Calculated properties

At the RPBE level, interstitial O at the Σ5 (310)[001] symmetric tilt grain boundary in fcc Cu (one O atom per 0.20 nm² of boundary, pulled along its normal at 0 K with the lateral lattice held, 40-site bicrystal 3.6 Å across at its narrowest with boundaries 12 Å apart, strain counted from the clean bicrystal's length, tension positive) shows a normal stress σ$_n$ (ε = 0%) of -5.5 GPa, a normal stress σ$_n$ (ε = 3%) of -0.7 GPa, a normal stress σ$_n$ (ε = 6%) of 3.3 GPa, a normal stress σ$_n$ (ε = 9%) of 5.8 GPa, a normal stress σ$_n$ (ε = 12%) of 7.8 GPa and a normal stress σ$_n$ (ε = 13.5%) of 8.6 GPa.